Q: What does DD-r2SCANH give for molybdenum substituting for calcium in Ga4CaO7 [C2/c] (1 in every 4 substituted)?
A: The calculated gap between filled and empty levels is 2.679 eV, the net spin moment of the cell is 4 μB and the largest spin moment on one atom is 2.645 μB.

Q: What does PET-OMat-S (machine-learned potential) give for RuVNb4 [P4/mmm] (remark: without LO-TO splitting)?
A: The highest zone-center phonon frequency is 253 cm⁻¹.

Task: estimate the DFT-PBEsol result for a (101)-cut slab of PdNb (≈9-Å-thick layer, film plane {111} in the underlying cubic frame, outermost Nb exchanged for Mn).
Answer: net magnetic moment 1.0 μB per atom

Task: estimate the DFT (LDA) result for arsenic substituting for sulfur (site 3 of 3) in Sn4S3Se3Te2 [Pm] (1 in every 6 substituted).
Answer: density of states within about 0.4 eV of the Fermi level 0.263 states/eV per atom

Task: estimate the DFT-HSE06 result for a (11-20)-cut slab of BeK2Rb2As2 (with a thickness of about 8 Å, orientation given in the ordered crystal's own axes).
Answer: ionization potential 3.0 eV

Q: What does PET-OMat-S (machine-learned potential) give for a (0001)-oriented surface of Co3Ti [P6_3/mmc] (10.3 Å thick)?
A: The surface energy is 2.2 J/m².

Q: What does EAM (force field) give for Ni3Pt3Co [Cm]?
A: The volume is 13 Å³ per atom.

Task: estimate the DFT (LDA) result for a (10-10)-oriented surface of Al4AgLaGe2 [R-3m] (6.1 Å thick) (remark: doubtful).
Answer: density of states within about 0.2 eV of the Fermi level 0.331 states/eV per atom

Task: estimate the MACE-MPA-0 (machine-learned potential) result for Al2La8Sb2SeS3 [C2/m].
Answer: elastic Debye temperature 227.1 K

Task: estimate the HSE12s result for neutral interstitial sulfur in SnNbS2Se2 [P-3m1] (24-site supercell).
Answer: density of states within about 0.4 eV of the Fermi level 0.170 states/eV per atom

Q: What does HSE06+D3(BJ) give for sodium substituting for bismuth (6-fold site) in laitakarite (Bi4Se3) (1 in every 16 substituted) (remark: doubtful: it includes the strain energy of another functional's geometry)?
A: The substitution energy is -1.4 eV.

Task: estimate the mBEEF result for As substituting for Ge in FeAlGe [I4mm] (1 in 9).
Answer: density of states within about 0.4 eV of the Fermi level 0.187 states/eV per atom, spin polarisation near the Fermi level 94.82 %, net spin moment of the cell 10 μB and largest spin moment on one atom 1.378 μB

Task: estimate the MACE-MPA-0+D3(BJ) (machine-learned potential) result for HfZr3Sn2S4Se8 [Cm].
Answer: volume 24 Å³ per atom

Q: What does DFT-HSE06 give for a (100)-oriented surface of Sn2CdBeAs4 [I-4] (8.7 Å thick)?
A: The calculated band gap is 1.1 eV.

Task: estimate the DFT-r2SCAN result for FeCa3O [Pm-3m].
Answer: lattice constant a 4.810 Å, density 2.866 g/cm³, mean distance to the nearest neighbour 2.604 Å and mean distance from Fe to its 12 nearest neighbours 3.401 Å

Q: What does r2SCAN+SOC give for LaCa2N2 [R-3m]?
A: The volume is 22 Å³ per atom.

Task: estimate the PBEsol0+SOC result for neutral interstitial germanium in Ge3Si4 [R-3m] (42-site supercell).
Answer: calculated widest gap near the Fermi level 0.838 eV and calculated gap between filled and empty levels 0.838 eV

Q: What does DFT-PBEsol give for vanadium substituting for molybdenum in AlMoTiN [P6_3mc] (1 in every 8 substituted)?
A: The substitution energy is -1.2 eV.

Q: What does PET-OMAD-S (machine-learned potential) give for ordered W0.2Mo0.8Rh [P4/mmm]?
A: The elastic constant C44 is 171.1 GPa and the Poisson's ratio (Hill average) is 0.273.

Q: What does DFT-r2SCAN give for a (0001)-oriented surface of Sc3YMg3 [P6_3/m] (13.1 Å thick)?
A: The density of states within about 0.2 eV of the Fermi level is 1.595 states/eV per atom.

Task: estimate the DFT-PBEsol result for BeLi2SiTe4 [I-4].
Answer: calculated widest gap near the Fermi level 1.375 eV and calculated gap between filled and empty levels 1.375 eV

Task: estimate the DFT (LDA) result for K4Cs2IBr5 [Cmmm] (remark: doubtful: it includes the strain energy of another functional's geometry).
Answer: energy of mixing from CsK2Br3 and CsK2I3 in the I4/mmm structure 23.95 meV/atom

Q: What does DFT-r2SCAN give for a (110)-oriented surface of AlAgYCa [F-43m] (5.1 Å thick)?
A: The surface energy is 0.8 J/m².

Task: estimate the r2SCAN+SOC result for a (0001)-oriented surface of Zr2HfAl4C6 [R-3m] (16.3 Å thick) (remark: doubtful).
Answer: work function 4.3 eV

Q: What does DFT-HSE06 give for Ga3ZnCa [I4mm]?
A: The density of states within about 0.2 eV of the Fermi level is 0.169 states/eV per atom.

Q: What does r2SCAN+SOC give for Ba2SnTe3 [P-3m1] (remark: doubtful)?
A: The hole mass (harmonic mean over directions) is 0.439 m_e.

Task: estimate the DFT-PBEsol result for Mg2BaP2O8 [R-3].
Answer: elastic constant C13 37.16 GPa, elastic constant C33 69.41 GPa, elastic constant C44 46.53 GPa and Poisson's ratio (Hill average) 0.212

Task: estimate the mTASK result for NiRhLaSi2 [I-4m2].
Answer: calculated band gap 0.0 eV

Task: estimate the DFT-r2SCAN result for a (111)-oriented surface of Bi2Mg6N [Fm-3m] (20.8 Å thick).
Answer: mean distance to the nearest neighbour 2.403 Å, distance between the film's outermost nuclei 18.58 Å and shortest distance between two atoms 2.155 Å

Q: What does SCAN+rVV10 give for a neutral scandium antisite on the palladium site in SnPd2Sc2 [R-3m] (35 atoms per supercell, pure elements as reference) (remark: doubtful: it includes the strain energy of another functional's geometry)?
A: The formation energy is 1.6 eV.

Q: What does DFT-HSE06 give for a (010)-oriented surface of Ga2S3 [Cm] (5.5 Å thick)?
A: The calculated smallest direct gap is 2.321 eV.
When bulk Ga2S3 (α, monoclinic, Cc) is measured, the optical gap is 3.44 eV.

Q: What does HISS give for a (110)-oriented surface of BiCuBa [I4_1md] (10.0 Å thick)?
A: The ionization potential is 3.9 eV.